First-principles data

r2SCAN with spin–orbit coupling run on Sr2IrNbO6 in C2/m, holes (remark: The undoped crystal's own electrons and holes change the coefficient by 10 μV/K or more up to 10¹⁸ per cm³ at 900 K, and the second set's often at heavier doping and lower temperature too. Those values hang on the gap, and on giving electrons and holes the same relaxation time. r2SCAN usually makes a gap too narrow. HSE06 gives these bands a gap of 2.55 eV) finished: Seebeck coefficient at 900 K and a carrier concentration of 1e+18 cm⁻³ = 768 μV/K, Seebeck coefficient at 900 K and a carrier concentration of 1e+19 cm⁻³ = 639 μV/K, Seebeck coefficient at 900 K and a carrier concentration of 1e+20 cm⁻³ = 441 μV/K, Seebeck coefficient at 900 K and a carrier concentration of 1e+21 cm⁻³ = 243 μV/K
HSE06 with spin–orbit coupling run on triclinic Li4WO5 in P-1, holes finished: Seebeck coefficient at 900 K and a carrier concentration of 1e+18 cm⁻³ = 862 μV/K, Seebeck coefficient at 900 K and a carrier concentration of 1e+19 cm⁻³ = 664 μV/K, Seebeck coefficient at 900 K and a carrier concentration of 1e+20 cm⁻³ = 466 μV/K, Seebeck coefficient at 900 K and a carrier concentration of 1e+21 cm⁻³ = 268 μV/K
r2SCAN with spin–orbit coupling run on cubic Zn4B6O12Te in I-43m, holes finished: Seebeck coefficient at 900 K and a carrier concentration of 1e+18 cm⁻³ = 834 μV/K, Seebeck coefficient at 900 K and a carrier concentration of 1e+19 cm⁻³ = 636 μV/K, Seebeck coefficient at 900 K and a carrier concentration of 1e+20 cm⁻³ = 437 μV/K, Seebeck coefficient at 900 K and a carrier concentration of 1e+21 cm⁻³ = 236 μV/K
r2SCAN with spin–orbit coupling run on grossite (CaAl4O7), holes (remark: The holes are so heavy that they may hop rather than move in bands, which the calculation assumes) finished: Seebeck coefficient at 900 K and a carrier concentration of 1e+18 cm⁻³ = 843 μV/K, Seebeck coefficient at 900 K and a carrier concentration of 1e+19 cm⁻³ = 645 μV/K, Seebeck coefficient at 900 K and a carrier concentration of 1e+20 cm⁻³ = 446 μV/K, Seebeck coefficient at 900 K and a carrier concentration of 1e+21 cm⁻³ = 247 μV/K
r2SCAN with spin–orbit coupling run on YInF6 in Fm-3m, electrons finished: Seebeck coefficient at 900 K and a carrier concentration of 1e+18 cm⁻³ = -586 μV/K, Seebeck coefficient at 900 K and a carrier concentration of 1e+19 cm⁻³ = -388 μV/K, Seebeck coefficient at 900 K and a carrier concentration of 1e+20 cm⁻³ = -200 μV/K, Seebeck coefficient at 900 K and a carrier concentration of 1e+21 cm⁻³ = -67 μV/K
r2SCAN with spin–orbit coupling run on monoclinic SrZrSiO5 in C2/c, electron carriers finished: Seebeck coefficient at 900 K and a carrier concentration of 1e+18 cm⁻³ = -722 μV/K, Seebeck coefficient at 900 K and a carrier concentration of 1e+19 cm⁻³ = -524 μV/K, Seebeck coefficient at 900 K and a carrier concentration of 1e+20 cm⁻³ = -329 μV/K, Seebeck coefficient at 900 K and a carrier concentration of 1e+21 cm⁻³ = -155 μV/K
HSE06 with spin–orbit coupling run on monoclinic SrZrV2O8 in C2/m, electron carriers finished: Seebeck coefficient at 900 K and a carrier concentration of 1e+18 cm⁻³ = -671 μV/K, Seebeck coefficient at 900 K and a carrier concentration of 1e+19 cm⁻³ = -473 μV/K, Seebeck coefficient at 900 K and a carrier concentration of 1e+20 cm⁻³ = -277 μV/K, Seebeck coefficient at 900 K and a carrier concentration of 1e+21 cm⁻³ = -97 μV/K
r2SCAN with spin–orbit coupling run on La4O4Se2S in Amm2, holes finished: Seebeck coefficient at 900 K and a carrier concentration of 1e+18 cm⁻³ = 767 μV/K, Seebeck coefficient at 900 K and a carrier concentration of 1e+19 cm⁻³ = 568 μV/K, Seebeck coefficient at 900 K and a carrier concentration of 1e+20 cm⁻³ = 372 μV/K, Seebeck coefficient at 900 K and a carrier concentration of 1e+21 cm⁻³ = 179 μV/K